Formula, Symmetry, observed, Method, Remark, E_f [eV atom⁻¹]
tetragonal Ca2Sn2GeP, #99, -, LAK, doubtful: it includes the strain energy of another functional's geometry, -0.46
V2MoFe, Fm-3m, -, HSE06 hybrid DFT, -, 0.14
tetragonal ordered Cd0.5Zn0.5Te, #115, -, r2SCAN meta-GGA, -, -0.55
monoclinic BePbS2 (beryllium lead sulfide), #12, -, r2SCAN meta-GGA, doubtful: it relaxed to a cell whose proportions differ from the given one's by over 8%, -0.61
tetragonal dizirconium silicide, #140, formation enthalpy -0.7203 eV/atom (tetragonal), r2SCAN+SOC, -, -0.84
MoWS6, P4cc, -, DFT-LDA, doubtful: it includes the strain energy of another functional's geometry, -0.45
Rb2KTlBr4, P2/m, -, r2SCAN+SOC, -, -1.80
cubic CaMg3Te4 (calcium magnesium telluride), #221, -, GGA-PBEsol, -, -0.99
tetragonal intermetallic Zr2Sn, #140, -, PET-MAD-S 1.6 (machine-learned potential), -, -0.50
AgHgPS4, Pc, -, rMS-RPBEl, doubtful: it includes the strain energy of another functional's geometry, -0.11
SbGaS3, R3c, -, r2SCAN meta-GGA, -, -0.42
orthorhombic NaLi5TePo2, #44, -, r2SCAN meta-GGA, -, -1.04
tetragonal intermetallic V4CoAg, #123, -, HSE06 hybrid DFT, -, 0.21
Mg2Zn3O5, I-4m2, -, MS2, doubtful: it includes the strain energy of another functional's geometry, -1.99
orthorhombic LiHfNO, #59, -, DFT-LDA, doubtful: it includes the strain energy of another functional's geometry, -2.53
cubic intermetallic ZnSn, #221, -, rVV10, doubtful: it includes the strain energy of another functional's geometry, 0.16
tetragonal Li4OI2, #139, -, r2SCAN+D3(BJ)-ATM, -, -1.74
orthorhombic BaAg2SnS4 (barium silver tin sulfide), #23, -, OFR2, -, -0.88
tetragonal intermetallic Y5Ag, #123, -, vdW-DF3-opt1, -, -0.09
triclinic ordered InI0.5Br0.5, #2, -, DFT-LDA, doubtful: it includes the strain energy of another functional's geometry, -0.61
rhombohedral ordered Cs0.5RbNa1.5As, #166, -, DFT-LDA, -, -0.36
trigonal NbMoSi2 (niobium molybdenum silicide), #156, -, mBEEF, doubtful: it includes the strain energy of another functional's geometry, -0.23
Ca2Ir3Si, R-3m, -, HSE06 hybrid DFT, -, -0.66
rhombohedral In7P2As2Sb3, #160, -, rev-vdW-DF2, doubtful: it includes the strain energy of another functional's geometry, -0.09
trigonal LaAuSb (lanthanum gold antimonide), #156, -, GGA-PBEsol, -, -0.94
tetragonal intermetallic Ta2Ni, #139, -, PET-OMat-S (machine-learned potential), -, -0.11
monoclinic SrZn2PbTeSe3, #6, -, vdW-DF3-opt1, -, -0.83
trigonal ordered Ba0.5Sr0.5PdGa, #164, -, GGA-PBEsol, -, -0.61
orthorhombic BaSr2CdTe4 (barium strontium cadmium telluride), #65, -, GGA-PBEsol, -, -1.32
Ag2SI4, I4/m, -, r2SCAN+D3(BJ)-ATM, -, -0.26
tetragonal intermetallic WPt2Ni, #139, -, DFT-LDA, doubtful: it includes the strain energy of another functional's geometry, -0.26
Ba2SrPbPt2O6, Cm, -, r2SCAN+rVV10, -, -1.93